Simulation summary

crystal	symmetry	functional	refractive index n (λ → ∞)	high-frequency dielectric constant	refractive index n (λ = 589 nm)	birefringence in the long-wavelength limit	589 nm birefringence	Abbe number (νd)
PbFCl-type CaHCl	P4/nmm	r2SCAN shifted to the HSE06 gap	1.87	3.49	1.90	0.003	0.000	33